The S_O defect in wurtzite beryllium monoxide (neutral charge state) was studied in r²SCAN, where its S–Be interatomic distance (3 closest Be neighbours) equals 1.91 Å, its longitudinal force constant ΦL(S–Be) for the 3 Be atoms nearest to S equals 11.4 eV/Å², its distance between S and its 4th closest Be neighbour equals 1.94 Å and its S–Be stretching force constant for the 4th nearest Be atom equals 10.0 eV/Å².